crystal  space group  case  functional  remark  thermopower at 600 K for a doping level of 1e+18 cm⁻³ [μV K⁻¹]  thermopower at 600 K for a doping level of 1e+19 cm⁻³ [μV K⁻¹]  thermopower at 600 K for a doping level of 1e+20 cm⁻³ [μV K⁻¹]  thermopower at 600 K for a doping level of 1e+21 cm⁻³ [μV K⁻¹]
Y$_3$GaC  Pm$\bar{3}$m  electrons as charge carriers  r2SCAN with spin–orbit coupling  The undoped crystal's own electrons and holes change the coefficient by 10 μV/K or more up to 10²⁰ per cm³ at 300 K, up to 10²⁰ at 600 K and up to 10²¹ at 900 K, and the second set's often at heavier doping and lower temperature too. Those values hang on the overlap, and on giving electrons and holes the same relaxation time. r2SCAN can close a real gap. HSE06 gives these bands no gap  -21  -24  -51  -71
AuOF  R$\bar{3}$  p-type carriers  HSE06 with spin–orbit coupling  The holes are so heavy that they may hop rather than move in bands, which the calculation assumes  786  587  389  190
cubic antiperovskite Sr$_3$PN  -  p-type carriers  r2SCAN with spin–orbit coupling  The undoped crystal's own electrons and holes change the coefficient by 10 μV/K or more up to 10¹⁸ per cm³ at 900 K, and the second set's often at heavier doping and lower temperature too. Those values hang on the gap, and on giving electrons and holes the same relaxation time. r2SCAN usually makes a gap too narrow. HSE06 gives these bands a gap of 1.29 eV  597  401  214  87
Ag$_3$NbSe$_2$S$_2$  Cmm2  electrons as charge carriers  HSE06 with spin–orbit coupling  -  -704  -506  -309  -122